First-principles data

4H hexagonal NdAlO3, stress-free, space group P31c by r²SCAN+rVV10 (remark: not checked against measurements; the 4H hexagonal cell's phonons weren't tested) => length of the shortest cell axis 5.335 angstrom, intermediate lattice parameter 5.335 angstrom, largest of the lattice constants a, b and c 8.802 angstrom, volume per f.u. 54.24 Å³, largest deviation of an atom from its ideal position 0.29 angstrom
brookite TiO2 with 1 Si for Ti in 8 formula units, stress-free, space group P1 by r²SCAN+rVV10 (remark: not checked against measurements; the brookite cell's phonons weren't tested) => length of the shortest cell axis 5.079 angstrom, intermediate lattice parameter 5.371 angstrom, largest of the lattice constants a, b and c 9.057 angstrom, volume per f.u. 30.88 Å³, largest deviation of an atom from its ideal position 0.19 angstrom
wurtzite MgO with 6 Be for Mg in 16 formula units, one quasi-random cell, stress-free, space group P1 by r²SCAN+rVV10 (remark: not checked against measurements; the wurtzite cell's phonons weren't tested) => length of the shortest cell axis 3.058 angstrom, intermediate lattice parameter 3.148 angstrom, largest of the lattice constants a, b and c 4.651 angstrom, volume per f.u. 19.51 Å³, largest deviation of an atom from its ideal position 1.39 angstrom
Y/Cl co-substituted TiO$_2$ (α-PbO$_2$ type, 8 f.u., 1 Y replacing Ti and 1 Cl replacing O), most stable of the configurations tested, unstressed, P1 space group by r²SCAN+rVV10 (remark: not checked against measurements; the α-PbO2-type cell is partly reconstructed; functionals give different forms of the α-PbO2-type cell; the α-PbO2-type cell's phonons weren't tested) => length of the shortest cell axis 4.809 angstrom, intermediate lattice parameter 4.996 angstrom, largest of the lattice constants a, b and c 5.605 angstrom, volume per f.u. 33.54 Å³, largest deviation of an atom from its ideal position 0.83 angstrom
brookite TiO$_2$ with 2 Ga substituting for Ti and 1 O vacancy per 8 formula units, most stable of the configurations tested, unstressed, P1 space group by r²SCAN+rVV10 (remark: not checked against measurements; the brookite cell's phonons weren't tested) => length of the shortest cell axis 5.154 angstrom, intermediate lattice parameter 5.496 angstrom, largest of the lattice constants a, b and c 9.241 angstrom, volume per f.u. 32.69 Å³, largest deviation of an atom from its ideal position 1.89 angstrom
TiO$_2$ (anatase, 8 f.u.) with Bi on 1 of the Ti sites and F on 1 of the O sites, most stable ordering identified (Cm), optimized at zero stress by r²SCAN+rVV10 (remark: not checked against measurements) => length of the shortest cell axis 3.774 angstrom, intermediate lattice parameter 3.799 angstrom, largest of the lattice constants a, b and c 10.235 angstrom, volume per f.u. 36.69 Å³, largest deviation of an atom from its ideal position 0.79 angstrom
LaYbO$_3$ with the ilmenite structure, space group R$\bar{3}$, zero stress by r²SCAN+rVV10 (remark: not checked against measurements; the ilmenite-type cell's phonons weren't tested) => length of the shortest cell axis 5.875 angstrom, intermediate lattice parameter 5.875 angstrom, largest of the lattice constants a, b and c 15.349 angstrom, volume per f.u. 76.47 Å³, largest deviation of an atom from its ideal position 0.13 angstrom
anatase TiO2 with 4 Ge for Ti in 8 formula units, one quasi-random cell, stress-free, space group P2221 by r²SCAN+rVV10 (remark: not checked against measurements) => length of the shortest cell axis 3.724 angstrom, intermediate lattice parameter 3.724 angstrom, largest of the lattice constants a, b and c 9.403 angstrom, volume per f.u. 32.61 Å³, largest deviation of an atom from its ideal position 0.11 angstrom
TiO$_2$ (anatase, 16 f.u.) with Be on 1 of the Ti sites and F on 2 of the O sites, most stable of the configurations tested, unstressed, P1 space group by r²SCAN+rVV10 (remark: not checked against measurements) => length of the shortest cell axis 3.771 angstrom, intermediate lattice parameter 3.775 angstrom, largest of the lattice constants a, b and c 9.503 angstrom, volume per f.u. 33.82 Å³, largest deviation of an atom from its ideal position 0.74 angstrom
NdLuO$_3$ with the ilmenite structure, space group R$\bar{3}$, zero stress by r²SCAN+rVV10 (remark: not checked against measurements; the ilmenite-type cell's phonons weren't tested) => length of the shortest cell axis 5.799 angstrom, intermediate lattice parameter 5.799 angstrom, largest of the lattice constants a, b and c 15.175 angstrom, volume per f.u. 73.67 Å³, largest deviation of an atom from its ideal position 0.14 angstrom
(In, Sb) co-doped TiO$_2$ in the α-PbO$_2$ structure (4 In and 4 Sb on Ti sites per 8 f.u.), lowest-energy config. found, stress = 0, SG P2/c by r²SCAN+rVV10 (remark: not checked against measurements; the α-PbO2-type cell's phonons weren't tested) => length of the shortest cell axis 4.806 angstrom, intermediate lattice parameter 5.222 angstrom, largest of the lattice constants a, b and c 5.747 angstrom, volume per f.u. 36.02 Å³, largest deviation of an atom from its ideal position 0.17 angstrom
S-doped anatase TiO$_2$ (1 S replacing O per 8 f.u.), cell and ions fully relaxed at 0 GPa, P1 by r²SCAN+rVV10 (remark: not checked against measurements) => length of the shortest cell axis 3.778 angstrom, intermediate lattice parameter 3.849 angstrom, largest of the lattice constants a, b and c 9.660 angstrom, volume per f.u. 35.12 Å³, largest deviation of an atom from its ideal position 0.81 angstrom